HISS run on 4H-SiC (space group P63mc), S on the C site adjacent to a vacancy on the Si sublattice (S_C–V_Si), on the hexagonal site of Si and the quasi-cubic site of C, net spin 1 μB at charge +1 and 2 μB at charge 0 (remark: the spin is unsure; may be a broken-symmetry spin state; such values missed their lab check) finished: vertical emission energy if radiative (electron capture at charge +1) = 1.50 eV, vertical photoionization energy (electron release from charge 0) = 2.39 eV, vertical emission energy if radiative (hole capture at charge 0) = 1.29 eV, vertical photoionization energy (hole release from charge +1) = 2.18 eV